{"formula": "a-InGaZnO₄ at a low density of 4.75 g/cm³", "case": "O atom (bonded to 3 Ga; 3.64 Å from the defect) at interstitial H (charge +1; as a hydroxyl; nearest metals Ga at 2.5 Å, Ga at 2.7 Å, In at 2.8 Å, Ga at 3.3 Å and Ga at 3.9 Å)", "xc": "DFT-r2SCAN", "remark": "not checked against measurements; a learned potential made the glass; includes a lasting rearrangement of the glass; without the cell's charged background, about 0.2 eV higher per unit of positive charge; with the core hole its sign may differ", "O 1s binding energy shift in the initial-state approximation, relative to the O mean in the pristine film [eV]": 0.33, "O 1s BE shift (initial state only, same atom, defective minus pristine) [eV]": -0.16}